DFT results

DD-RSH-CAM run on Mg2HgCdS4 (I-42m, No. 121), In substitutional on Cd finished: charge-state transition level (+/0) referenced to the VBM = 3.24 eV, charge-state transition level (+/0) under the CBM = 0.04 eV
r2SCAN with HSE06 band edges run on KSc2F7 (Cmmm, No. 65), F vacancy, 8q site, fractional coordinates (0.19, 0.14, 0.5) (remark: further charges may be stable) finished: charge-state transition level (+/0) referenced to the VBM = 7.23 eV, charge-state transition level (+/0) under the CBM = 1.11 eV, charge-state transition level (0/−) referenced to the VBM = 8.14 eV, charge-state transition level (0/−) under the CBM = 0.21 eV